Calculated properties

CuTaO3 [R-3, no. 148] by r2SCAN with spin–orbit coupling (remark: The undoped crystal's own electrons and holes change the coefficient by 10 μV/K or more up to 10¹⁸ per cm³ at 900 K, and the second set's often at heavier doping and lower temperature too. Those values hang on the gap, and on giving electrons and holes the same relaxation time. r2SCAN usually makes a gap too narrow. HSE06 gives these bands a gap of 2.93 eV; The holes are so heavy that they may hop rather than move in bands, which the calculation assumes) -> thermoelectric power of the undoped crystal at 900 K with density-of-states scattering -867 μV K⁻¹
SrBr2 [Pnma], at 300 K by r2SCAN+rVV10 -> median mean free path of heat carriers 22 nm, median v_g of heat-carrying phonons 1.5 km/s, median heat-carrier lifetime 13 ps
LiGaSi2O6 clinopyroxene [C2/c, no. 15] by DFT-r2SCAN -> frequency of the strongest IR mode 858 1/cm, IR intensity of the most intense mode 1301 km/mol, total infrared intensity 7514 km/mol, ω_LO,max 1194 1/cm
uvarovite garnet Ca3Cr2Si3O12 by r2SCAN+U -> average on-site IFC (Ca) 156 N/m, average on-site IFC (Cr) 370 N/m, average on-site IFC (Si) 682 N/m, average on-site IFC (O) 289 N/m